DFT results

Compound & Space group & Method & Result & measured \\
\hline
monoclinic Ba₂CoO₃ & C2/m & r²SCAN+U & D_calc 5.99 g/cm3 & - \\
hexagonal Ca₂EuPt₃P₃ & P6̄2m & r²SCAN+rVV10 & modulus of rigidity (G) 42 GPa; elastic modulus 111 GPa & - \\
monoclinic La₂IrAu & P2₁/m & r2SCAN & D_calc 10.61 g/cm3; cohesive energy Ec 5.49 eV/atom; density of states at the Fermi level 0.701 per eV per atom & - \\
tetragonal LaNiC₂ (lanthanum nickel carbide) & I4₁md & r2SCAN & total magnetic moment per atom 0.1 μB per atom & - \\
rhombohedral KPd₂As & R3̄m & r2SCAN & formation energy -0.4 eV/atom & - \\
K2NaMoF6 & Fm-3m & r2SCAN & bulk modulus K 49 GPa & - \\
tetragonal RbNaIn₂Te₄ & I422 & DD-RSH-CAM with spin-orbit coupling & calculated bandgap energy 1.8 eV & - \\
CuZn2GaSe4 & P2221 & r²SCANh & total magnetic moment per atom 0.0 μB per atom & - \\
tetragonal Th₂Au & I4/mcm & r2SCAN & total magnetic moment per atom 0.0 μB per atom & - \\
monoclinic LiPbOCl & C2/m & DD-r²SCANH with spin-orbit coupling & bandgap difference (lowest direct − fundamental, DD-r2SCANH) 0.27 eV & - \\
Ba2ZrO3F2 & P4/nmm & r2SCAN & total magnetic moment per atom 0.0 μB per atom & - \\
orthorhombic CaTiN₂ & Pmmn & r2SCAN & total magnetic moment per atom 0.0 μB per atom & - \\
Pd2MnIn & Fm-3m & r2SCAN & D_calc 9.80 g/cm3; energy above the convex hull of competing phases -4 meV per atom; cohesive energy Ec 4.02 eV/atom; density of states at the Fermi level 0.41 per eV per atom & - \\
orthorhombic KFeF₄ (potassium tetrafluoroferrate(III)) & Cmcm & PBE & largest local moment 3.79 Bohr magnetons; magnetization 0.00 T; energetic preference for ferromagnetism over the lowest-lying alternative ordering -176 meV per magnetic atom & - \\
orthorhombic SiCl₂ (silicon dichloride) & Pnma & r²SCAN+rVV10 & total magnetic moment per atom 0.0 μB per atom & - \\
orthorhombic CeRe₂B₆ & Immm & r2SCAN & total magnetic moment per atom 0.0 μB per atom & - \\
monoclinic Cs₃LaBr₆ & P2₁/c & r²SCAN+rVV10 & volume per atom 44 A^3/atom & - \\
orthorhombic Ba(ClO₄)₂ (barium perchlorate) & Fddd & r2SCAN & D_calc 3.64 g/cm3; energy above the convex hull of competing phases 81 meV per atom; cohesive energy Ec 3.23 eV/atom & Ba(ClO4)2 (hexagonal): density 3.681 g/cm³ (298 K) \\
orthorhombic ThB & Cmcm & r2SCAN & formation energy -0.3 eV/atom & - \\
monoclinic MgB₂O₄ (magnesium metaborate) & C2 & r²SCAN0 & volume per atom 8 A^3/atom & - \\
orthorhombic CaBi₃ & Cmcm & r2SCAN & formation energy -0.4 eV/atom & - \\
orthorhombic Li₂C₂O₄ (lithium oxalate) & Pnnm & HSE06 & total magnetic moment per atom 0.0 μB per atom & - \\
trigonal BaCd₂I₆ & P3̄m1 & HSE06+D3 & formation energy -1.1 eV/atom & - \\
rhombohedral CaMgNi₃Si & R3m & PBE & D_calc 5.09 g/cm3; energy above the convex hull of competing phases 29 meV per atom; cohesive energy Ec 4.12 eV/atom; density of states at the Fermi level 0.44 per eV per atom & - \\